Simulation summary

compound  symmetry  system  functional  directionally averaged hole effective mass (harmonic mean) [m0]  ΔE vs. the undeformed cell [meV per atom]  direction-averaged in-plane stress σip (positive for tension) [GPa]
Ca2ZnN2  I4/mmm, #139  +1.6% equibiaxial strain in (001)  PBE  0.802  3.548  2.354